Compound  Space group  Case  Functional  Remark  Result
single interstitial W atom in a-Si4O5N2  -  q = +1, E_F = E_g/2 above the VBM, average of the lowest-energy sites of all cells  HSE06 on r2SCAN geometries  not checked against measurements; a learned potential made the glass  insertion energy relative to an isolated W atom -3.14 eV
titanium monosilicide  Pnma, #62  I trapped at a vacancy of Ti, nearest neighbours of I: 6 Si, 4 Ti, off-lattice Si, with vacancy formation, I from the I2 molecule, extracted Ti to elemental Ti  RPBE on rescaled r2SCAN geometries  not checked against measurements  solution energy E_sol excluding zero-point energy 6.06 eV; ZPE-corrected solution energy (ZPE from r2SCAN) 6.09 eV
tantalum(III) nitride  P-6m2, #187  Cl trapped at a vacancy of Ta, Cl coordination: 6 N + 7 Ta, incl. E_f of the Ta vacancy, μ_Cl from Cl2(g), μ_Ta from elemental Ta  r2SCAN  not checked against measurements  solution energy E_sol excluding zero-point energy 7.09 eV; heat of solution with zero-point correction 7.13 eV
amorphous Zr2Al2O7  -  one H2 molecule, at one cell's lowest site, centred 2.08 Å from the nearest atom of the undisturbed glass, closest contact H to O 1.94 Å  rev-vdW-DF2 on r2SCAN+rVV10 geometries  not checked against measurements; a learned potential made the glass; for the intact gas, which may also react with the glass  energy of solution from the gas phase (negative if energetically favourable) 0.46 eV
Mo2C  Pbcn  Fe on C's site, rich limits set by the pure elements or spontaneous vacancies, ignoring other compounds  optB86b-vdW on r2SCAN geometries  not checked against measurements  Fe impurity formation energy in the Mo-rich limit, referenced to bulk Fe 3.30 eV; Fe impurity formation energy in the C-rich limit, referenced to bulk Fe 3.86 eV
isolated La atom dissolved in a-SiOₓ of composition x = 1.75  -  q = +3, E_F = E_g/2 above the VBM, average of the lowest-energy sites of all cells  PBEsol on r2SCAN geometries  not checked against measurements; the glass is a bond-switching model  formation energy in the La-rich limit (bulk La reference) 2.09 eV; insertion energy relative to an isolated La atom -2.65 eV
hafnium metal  P63/mmc, #194  point defect Cr_i  RPBE on r2SCAN geometries  not checked against measurements  Cr defect formation energy (reference: elemental bulk Cr) 2.72 eV
trimolybdenum silicide  Pm-3n, #223  point defect Ni_Si  PBEsol on r2SCAN geometries  not checked against measurements  solution energy of Ni relative to bulk Ni and bulk Si 1.26 eV
an extra W atom in amorphous Ni55W45  -  relaxed from the largest voids, mean over sites  PBEsol on r2SCAN geometries  not checked against measurements; a learned potential made the glass  formation energy in the W-rich limit (bulk W reference) 1.11 eV; saddle-point energy of the lowest-barrier hop relative to bulk W 3.14 eV
an extra Mo atom in borophosphosilicate glass with three B and two P to 14 Si  -  charge +1, Fermi level at mid-gap, mean over cells' lowest sites  DD-PBE0 on r2SCAN geometries  not checked against measurements; the glass is a bond-switching model; this method may prefer other sites  insertion energy relative to an isolated Mo atom -2.06 eV
titanium disilicide  Cmcm, #63  point defect La_Ti, Δμ_i ≤ 0 and vacancy E_f ≥ 0 as the only bounds on the rich limits, no limits from other compounds  RPBE on r2SCAN geometries  not checked against measurements  La impurity formation energy in the Ti-rich limit, referenced to bulk La 2.76 eV; La impurity formation energy in the Si-rich limit, referenced to bulk La 1.39 eV
Ni2Si  Pnma  Al on Ni's site, the lowest of the inequivalent sites, rich limits set by the pure elements or spontaneous vacancies, ignoring other compounds  RPBE on r2SCAN geometries  not checked against measurements  Al impurity formation energy in the Ni-rich limit, referenced to bulk Al 0.80 eV; Al impurity formation energy in the Si-rich limit, referenced to bulk Al 0.02 eV
Ta2C  P-3m1  interstitial Ga  r2SCAN  not checked against measurements; it pushes an atom of C off its site  Ga defect formation energy (reference: elemental bulk Ga) 5.03 eV
an extra B atom in amorphous Ta4N  -  relaxed from the largest voids, mean over sites  r2SCAN  not checked against measurements; a learned potential made the glass  formation energy in the B-rich limit (bulk B reference) -1.29 eV
Mo3Al  Pm-3n  Os on Mo's site, rich limits set by the pure elements or spontaneous vacancies, ignoring other compounds  r2SCAN  not checked against measurements  Os impurity formation energy in the Mo-rich limit, referenced to bulk Os 0.22 eV; Os impurity formation energy in the Al-rich limit, referenced to bulk Os -0.12 eV
RuSi  Pm-3m  Be on Si's site  RPBE on r2SCAN geometries  not checked against measurements; may not be converged with the cell's size  solution energy of Be relative to bulk Be and bulk Si -0.37 eV
single Co interstitial in low-density amorphous SiO2  -  q = +1, E_F = E_g/2 above the VBM, average of the lowest-energy sites of all cells  DD-PBE0 on r2SCAN geometries  not checked against measurements; the glass is a bond-switching model  insertion energy relative to an isolated Co atom -1.80 eV
PtAl2  Fm-3m  Pd on Al's site  optB86b-vdW on r2SCAN geometries  not checked against measurements  solution energy of Pd relative to bulk Pd and bulk Al 1.00 eV
rhodium monosilicide  Pnma, #62  point defect Al_Si, Δμ_i ≤ 0 and vacancy E_f ≥ 0 as the only bounds on the rich limits, no limits from other compounds  PBEsol on r2SCAN geometries  not checked against measurements  Al impurity formation energy in the Rh-rich limit, referenced to bulk Al -1.45 eV; Al impurity formation energy in the Si-rich limit, referenced to bulk Al 0.32 eV
Ru2Al3  I4/mmm, #139  point defect La_Al, lowest-energy inequivalent site, rich limits bounded by the elemental phases or spontaneous vacancy formation, competing compounds not considered  optB86b-vdW on r2SCAN geometries  not checked against measurements  La impurity formation energy in the Ru-rich limit, referenced to bulk La 1.86 eV; La impurity formation energy in the Al-rich limit, referenced to bulk La 2.97 eV
RuAl  Pm-3m  V on Ru's site, rich limits set by the pure elements or spontaneous vacancies, ignoring other compounds  r2SCAN  not checked against measurements  V impurity formation energy in the Ru-rich limit, referenced to bulk V 0.62 eV; V impurity formation energy in the Al-rich limit, referenced to bulk V -0.80 eV
ZrSi2  Cmcm  Cl trapped at a vacancy of Si, the lowest of the inequivalent Si sites, Cl next to 10 Si and 4 Zr, including the vacancy's formation, Cl taken from HCl with release of H2, removed Si referred to the pure element  RPBE on rescaled r2SCAN geometries  not checked against measurements  solution energy E_sol excluding zero-point energy 2.43 eV; ZPE-corrected solution energy (ZPE from r2SCAN) 2.41 eV
IrO2  P42/mnm  Sc on Ir's site, rich limits set by the pure elements or spontaneous vacancies, ignoring other compounds  optB86b-vdW on r2SCAN geometries  not checked against measurements  Sc impurity formation energy in the Ir-rich limit, referenced to bulk Sc -6.67 eV; Sc impurity formation energy in the O-rich limit, referenced to bulk Sc -9.51 eV
divanadium nitride  P-31m, #162  point defect Hf_V  optB86b-vdW on r2SCAN geometries  not checked against measurements  solution energy of Hf relative to bulk Hf and bulk V 0.35 eV